Computed values

We ran r2SCAN on an O vacancy with added S near the interface of amorphous SiO2 on amorphous InGaZnO4 (1.6 Å into the amorphous SiO2 from interface 1) (remark: one site in one model; shallow levels aren't counted) and found that its stable charge state across the a-InGaZnO4 band gap is 0.00 e.